[PBEsol] monoclinic Cd3 S2 Se1 (Cm), under biaxial strain of -0.75% in the (100) plane: mean electron mass = 0.09 m_e
[PBEsol] CdZnO2 (P3m1), +2% biaxial strain in the (0001) plane, other dimensions held (remark: without LO-TO splitting): top optical phonon = 503 cm-1
[WC] Hf2TaNbC4 (Cmmm): density of states within about 0.4 eV of the Fermi level = 0.276 states/eV per atom
[MACE-MPA-0 (machine-learned potential)] Rh3Ag3Sb2 (P4mm) (remark: without LO-TO splitting): top optical phonon = 175 cm-1
[PBE] monoclinic Ga10 Lu3 Ni1 (Cm): energy of formation = -0.44 eV/atom
[PBEsol] tetragonal Ga2 P1 Sb1 (P-4m2), (001) in-plane biaxial strain of +3%, no out-of-plane cell relaxation: lowest optical phonon at the zone centre (negative if imaginary) = 72.91 cm⁻¹
[r2SCAN] B1 ZrC: density of states within about 0.2 eV of the Fermi level = 0.134 states/eV per atom
[PBEsol] alpha-GaAsO4 (P3_121): mean electron mass = 0.44 m_e